DFT results

RPBE on rescaled rev-vdW-DF2 geometries predicts that Al/Co-terminated CoAl(110) with one Co atom 2.1 Å below the surface replaced by Si (remark: the same calculation in rev-vdW-DF2 missed its lab check on pure metals; metastable, as a structure with a displaced host atom lies lower) has an incorporation energy of Si in place of Co with respect to crystalline Si and ferromagnetic crystalline Co of 1.19 eV and a segregation energy ΔE_seg referenced to a like site 4.1 Å beneath the surface (negative values favour this site) of -0.88 eV.
PBEsol ΔSCF on r²SCAN geometries gives a pair made of Se at a substitutional site and interstitial O in silicon (Si) (charge 0, atom: Se with 4 Si at 2.43 to 2.62 Å and 1 O at 2.91 Å, part of the defect) (remark: such values missed their lab check, which had only other elements; one k-point can split like atoms by about 0.3 eV; less sure, as charge may have moved towards the hole) a Se 3d core-level binding energy shift relative to substitutional Se on the Si site in charge state 0 of -0.04 eV.
r²SCAN predicts that a Ga atom (bonded to 4 O; 2.62 Å from the defect) at interstitial H (charge -1; as a hydroxyl; nearest metals Ga at 2.5 Å, Ga at 2.6 Å, In at 2.7 Å, In at 2.7 Å and In at 2.8 Å) in amorphous In-Ga-Zn-O (In:Ga:Zn = 2:1:1) (remark: not checked against measurements; a learned potential made the glass; metals trap two of the electrons, and in HSE06 such forms are almost never as stable as charge +1; includes a lasting rearrangement of the glass; without the cell's charged background, about 0.2 eV higher per unit of positive charge; with the core hole its sign may differ) has an initial-state contribution to the Ga 1s binding energy shift from the average over Ga atoms in the defect-free film of -0.02 eV and an initial-state Ga 1s core-level binding energy shift relative to the same atom in the defect-free structure of 0.09 eV.
CCSD(T)//ωB97X-D3(BJ) predicts that ion-pair production in the gas phase (e + ZrOBr₂ → ZrOBr⁺ + Br⁻ + e) (remark: not checked against measurements) has a thermochemical reaction threshold ΔE(0 K) of 8.29 eV.